Computed values

| crystal | symmetry | system | method | result |
|---|---|---|---|---|
| monoclinic hafnium oxide | P2_1/c | nitrogen-titanium pair (N_{O}–Ti_{Hf}), charge +2, spin 1/2, on the O site with 3 Hf at a mean 2.08 Å, about C1 symmetry, nucleus: O with 3 Hf at 2.04 to 2.12 Å, 2.8 Å from the atom with the most spin | HSE06 | Fermi contact hyperfine coupling a_iso of ¹⁷O -5.46 MHz; anisotropic ¹⁷O hyperfine coupling constant b (A∥ = a + 2b) -3.00 MHz; ¹⁷O quadrupole coupling constant -0.90 MHz; EFG asymmetry (Vxx − Vyy)/Vzz 0.48; Voronoi atomic spin population ρ 0.016 electrons; s-orbital spin population in the atom's PAW sphere 0.001 electrons |
| m-zirconia | - | germanium-niobium pair (Ge_{Zr}–Nb_{Zr}), charge -2, spin 1/2, about C1 symmetry, nucleus: O with 1 Nb at 2.15 Å and 3 Zr at 2.17 to 2.28 Å, 2.15 Å from the atom with the most spin | DD-PBE0 on HSE06 geometries | Fermi contact hyperfine coupling a_iso of ¹⁷O 1.48 MHz; anisotropic ¹⁷O hyperfine coupling constant b (A∥ = a + 2b) -3.25 MHz; ¹⁷O quadrupole coupling constant -1.05 MHz; Voronoi atomic spin population ρ 0.028 electrons |